optB88-vdW//rev-vdW-DF2 run on Al(CH3CH(CH2)CH3)(EtCp) adsorbed on Al/Co-terminated CoAl(110) (remark: the same calculation in rev-vdW-DF2 missed its lab check; the program warned about an electronic state) finished: formation energy w.r.t. Al(s) + CH4(g) + H2(g) = 6.42 eV
DFT-r2SCAN run on amorphous InGaZnO4 of low density (4.75 g/cm³), In atom (bonded to 5 O; 3.04 Å from the defect) at an O vacancy (charge 0; the missing O was bonded to 3 In; nearest metals In at 1.9 Å, In at 2.0 Å, In at 3.0 Å, Zn at 3.3 Å and In at 3.6 Å) (remark: such values missed their lab check, which had only other elements; a learned potential made the glass) finished: C_Q (e²qQ/h) of ¹¹⁵In = 407 MHz, quadrupolar asymmetry = 0.20
LDA on PBEsol geometries run on cubic AlRu (#221), S randomly substituted for Al, Al-site fraction 12%, overall site fraction 6.1/100 finished: density of states at the Fermi level = 0.64 states/(eV atom)
DFT-HSE06 run on Si dangling bond with three Si back-bonds in the near-interface region of Si(001) covered by SiO2, model 3, z = 0.9 Å into Si, with z = 0 at interface 2 (remark: one site in one model; this method failed its lab check) finished: thermodynamic charge-state transition energy (0/-1) from the top of the silicon valence band = 0.94 eV, energy from the 0/-1 defect level up to the conduction band minimum of silicon = 0.19 eV, (0/-1) charge transition level above the VBM of amorphous SiO2 = 5.08 eV, thermodynamic transition level (0/-1), energy below the conduction band minimum of amorphous SiO2 = 2.39 eV
rev-vdW-DF2//r²SCAN+rVV10 run on acetic acid adsorbed on Si(100)-(2×1), with one OH and one H on each dimer, and every OH on the same side of the row, coverage 0.85 per nm², reacted: 1 of its O on 1 Si, 1 of its C on 1 Si, inserted into a surface bond, and in the surface 1 Si-Si bond opened (remark: not checked against measurements; other products may be lower) finished: reactive adsorption energy from the gas (negative if exothermic) = -0.85 eV
r²SCAN-D4/SMD//B3LYP-D4 run on Si(OH)2F–OSiH3 + H2O (aqueous Si–O cleavage, SiO2 cluster model), 3 additional explicit water molecules, pure water, associative mechanism (remark: this method missed its lab check) finished: ΔG_TS4 relative to the sum of the isolated reactants (Si-O scission, T = 25 °C) = 48.6 kJ mol⁻¹, Gibbs energy ΔG of the post-reactive complex relative to the reactants at infinite separation (25 °C) = 13.4 kJ mol⁻¹
transition-state theory on ωB97M-V//PBE0-D3(BJ) run on gas-phase reaction AsH2(tBu) + H2O → AsH2(OH) + isobutane (remark: not checked against measurements; the barrier from the reactants' complex may be much higher) finished: log10 of the rate per molecule in s⁻¹ at a co-reactant partial pressure of 100 Pa and 200 °C = -26.9, log10 of the rate per molecule in s⁻¹ at a co-reactant partial pressure of 100 Pa and 300 °C = -21.8, log10 of the rate per molecule in s⁻¹ at a co-reactant partial pressure of 100 Pa and 400 °C = -18.1
r²SCAN+rVV10 run on Y2O3 with an amorphous structure, reaction Y-O + H2O → Y-OH + H-O of one molecule with one Y-O bond, at one 2.27 Å bond picked for a low product and as typical, with the attacked Y bonded to 7 O, and the leaving O to 4 Y at angles of 93°, 123° and 133° to the bond (remark: barely checked against measurements; a learned potential made the glass; other bonds change too; probably about 0.2 eV too low, to judge by coupled cluster on molecules; the search is unsure in glasses with a metal; the attacked bond doesn't fully break) finished: TS energy (relative to the isolated molecule and bare glass) = 0.83 eV, transition-state energy above the molecule's lowest state beside the bond = 0.45 eV